DFT results

According to r²SCAN+rVV10, Ti2SbSe6 (C2/m) has a (ρλ)_max (worst transport axis) of 450 ×10⁻¹⁶ Ω m².
According to r2SCAN, CuPd2La2 (C2/m) has a (ρλ)_max (worst transport axis) of 34.5 ×10⁻¹⁶ Ω m².
At the r2SCAN level, Ni4U3P4 (Immm) shows a (ρλ)_max (worst transport axis) of 32.4 ×10⁻¹⁶ Ω m².
According to r2SCAN, Ag4Cu2Ca3 (C2/m) has a (ρλ)_max (worst transport axis) of 25.0 ×10⁻¹⁶ Ω m².
According to r2SCAN, Pd6GeSb2 (P-62m) has a (ρλ)_max (worst transport axis) of 16.6 ×10⁻¹⁶ Ω m².
According to r2SCAN, Ti4CoIr3 (I4/mmm) has a (ρλ)_max (worst transport axis) of 19.3 ×10⁻¹⁶ Ω m².
According to r2SCAN, IrTiSc (Pnma) has a (ρλ)_max (worst transport axis) of 24.0 ×10⁻¹⁶ Ω m².
At the r2SCAN level, Ru5W2SiB2 (P4/mbm) shows a (ρλ)_max (worst transport axis) of 38.8 ×10⁻¹⁶ Ω m².